First-principles data

| compound | symmetry | functional | remark | result |
|---|---|---|---|---|
| HfPt2S2Se4 | C2/m | rVV10 | - | m_h* (harmonic average over directions) 0.609 mₑ |
| CoNbO3 | R-3 | r²SCAN | not the ground state | net magnetic moment μ 0.40 μB/atom |